Computed values

Compound & Case & Theory & Effective coordination number around N & Average bond length of N [Å] \\
\hline
AlN in the flat-layer P6_3/mmc-type hexagonal structure (planarity imposed), with Zn on 8.33% and Hf on 8.33% of cation sites & in-plane cell vectors of the wurtzite phase's (0001) plane scaled by -3% biaxial strain, one special quasi-random Al$_{40}$Zn$_4$Hf$_4$N$_{48}$ cell & r2SCAN+rVV10 & 3.2 & 1.788 \\
(Ca, Nb)-codoped GaN in the rocksalt structure (16.7% and 8.33% of cation sites, respectively) & fully relaxed, single Ga$_{36}$Ca$_8$Nb$_4$N$_{48}$ SQS & r2SCAN+rVV10 & 4.1 & 2.054 \\